{"compound": "InAl7N8", "space_group": "Cm", "system": "Mo on Al's site, an ordered alloy, on the 4b site with 4 N neighbours at a mean 1.90 Å", "method": "DFT (r2SCAN)", "nearest-neighbour Mo–N distance, charge state +3 [Å]": 1.86, "off-center displacement of Mo (charge state +3) [Å]": 0.05, "nearest-neighbour Mo–N distance, charge state +2 [Å]": 1.91, "off-center displacement of Mo (charge state +2) [Å]": 0.08, "nearest-neighbour Mo–N distance, charge state +1 [Å]": 2.00, "off-center displacement of Mo (charge state +1) [Å]": 0.15}
{"compound": "aluminum nitride", "system": "Mo incorporated on the Al sublattice (Mo_Al)", "method": "DFT (r2SCAN)", "nearest-neighbour Mo–N distance, charge state +1 [Å]": 1.98, "off-center displacement of Mo (charge state +1) [Å]": 0.16, "nearest-neighbour Mo–N distance, charge state -1 [Å]": 2.08, "off-center displacement of Mo (charge state -1) [Å]": 0.15, "nearest-neighbour Mo–N distance, charge state -2 [Å]": 2.15, "off-center displacement of Mo (charge state -2) [Å]": 0.24}
{"compound": "boron nitride", "space_group": "F-43m", "system": "Mo incorporated on the B sublattice (Mo_B)", "method": "hybrid DFT (HSE06)", "nearest-neighbour Mo–N distance, charge state +2 [Å]": 1.82, "off-center displacement of Mo (charge state +2) [Å]": 0.04, "nearest-neighbour Mo–N distance, charge state +1 [Å]": 1.85, "off-center displacement of Mo (charge state +1) [Å]": 0.03, "nearest-neighbour Mo–N distance, charge state 0 [Å]": 1.84, "off-center displacement of Mo (charge state 0) [Å]": 0.13}
{"compound": "Al7BN8", "space_group": "Cm", "system": "Mo on B's site, an ordered alloy", "method": "DFT (r2SCAN)", "nearest-neighbour Mo–N distance, charge state +3 [Å]": 1.86, "off-center displacement of Mo (charge state +3) [Å]": 0.14, "nearest-neighbour Mo–N distance, charge state +2 [Å]": 1.89, "off-center displacement of Mo (charge state +2) [Å]": 0.20, "nearest-neighbour Mo–N distance, charge state +1 [Å]": 1.99, "off-center displacement of Mo (charge state +1) [Å]": 0.26}
{"compound": "GaAl7N8", "space_group": "Cm", "system": "Mo incorporated on the Al sublattice (Mo_Al), atomically ordered alloy, substitution at the 4b Wyckoff site, 4 neighbouring N atoms, average site–N distance 1.89 Å", "method": "DFT (r2SCAN)", "nearest-neighbour Mo–N distance, charge state -2 [Å]": 2.14, "off-center displacement of Mo (charge state -2) [Å]": 0.25}
{"compound": "sinoite (disilicon dinitride oxide)", "system": "Mo interstitial (Mo_i)", "method": "DFT (r2SCAN)", "nearest-neighbour Mo–N distance, charge state -3 [Å]": 2.25}
{"compound": "ScAl7N8", "space_group": "Cm", "system": "Mo on Sc's site, an ordered alloy", "method": "hybrid DFT (HSE06)", "nearest-neighbour Mo–N distance, charge state 0 [Å]": 1.99, "off-center displacement of Mo (charge state 0) [Å]": 0.16, "nearest-neighbour Mo–N distance, charge state -1 [Å]": 2.05, "off-center displacement of Mo (charge state -1) [Å]": 0.15, "nearest-neighbour Mo–N distance, charge state -2 [Å]": 2.14, "off-center displacement of Mo (charge state -2) [Å]": 0.29}
{"compound": "anosovite-type tantalum(V) nitride", "system": "Mo interstitial (Mo_i)", "method": "hybrid DFT (HSE06)", "nearest-neighbour Mo–N distance, charge state +6 [Å]": 1.93, "nearest-neighbour Mo–N distance, charge state +5 [Å]": 2.11, "nearest-neighbour Mo–N distance, charge state +4 [Å]": 2.16, "nearest-neighbour Mo–N distance, charge state +2 [Å]": 2.20, "nearest-neighbour Mo–N distance, charge state +1 [Å]": 2.14, "nearest-neighbour Mo–N distance, charge state 0 [Å]": 2.15}